When the complex formed by a substitutional magnesium impurity at the hafnium site and a substitutional magnesium impurity at the hafnium site in m-HfO2 is calculated with HSE (remark: Mg_Hf–Mg_Hf(-4) may not be converged), the metastable transition level ε(-3/-4) measured from the VBM is 1.86 eV and the metastable transition level ε(-3/-4) measured down from the CBM is 3.83 eV. We ran r²SCAN on the complex formed by a substitutional beryllium impurity at the gallium site and a nitrogen monovacancy in wurtzite GaN (space group P63mc, No. 186) and found that its metastable transition level ε(+2/+1) measured from the VBM is 0.49 eV and its metastable transition level ε(+1/0) measured from the VBM is 0.35 eV.